Computed values

PBEsol ΔSCF on r2SCAN+rVV10 geometries gives a surface C atom (bonded to 3 H, and to C of the adsorbate; 1.2 Å below the adsorbate-free surface's top heavy atom) beside reacted tBuCOOH (turned into C6H13O2 (with CH3 from the slab, on Si)) on α-cristobalite SiO2(101) with 2.4 OSiMe3 and 2.4 OH per nm² (coverage 0.61 per nm²) (remark: its lab check passed, but had no case like this; one of several forms of this termination; other products may be lower) a C 1s core ionization energy (relative to the vacuum level of the surface with no adsorbate, calibrated using one experimental peak) of 289.49 eV.